r²SCAN+rVV10 predicts that a Ga atom (bonded to 3 Cl, and to O of the surface) of intact adsorbed GaCl3 on Si(100)-(2×1) with every dimer capped by one OH and one H, the OH groups aligned on one side of the row (adsorbed at an areal density of 0.85/nm²) (remark: the surface is metastable, as it has a lower form) has a minimum Ga–Cl bond length of 2.13 Å, a maximum Ga–Cl bond length of 2.17 Å, a length of the Ga-O bond to the substrate of 1.95 Å and a vertical offset Δz from the highest non-H atom of the pre-adsorption surface of 1.5 Å.